First-principles data

## Nb3TeSe8 (C2/m)
r2SCAN+D3(BJ) results
remark: doubtful: the cell and its end members may not have kept one structure
excess enthalpy over a mechanical mixture of C2/m TeSe2 and C2/m NbSe2: 61.65 meV per atom